r²SCAN gives CaY5Zn6 (Cmmm) a main component Vzz of the EFG tensor at Ca of 0.29 ×10²¹ V/m², an asymmetry parameter η of the Ca EFG tensor of 0.56, an absolute value of the nuclear quadrupole coupling constant of calcium of 0.284 MHz and a highest ν_NQR(Ca) of 0.059 MHz. r2SCAN+rVV10 gives C10H8AgCuN5O8 (P-1, no. 2) a main component Vzz of the EFG tensor at Ag of -13.7 ×10²¹ V/m² and an asymmetry parameter η of the Ag EFG tensor of 0.56.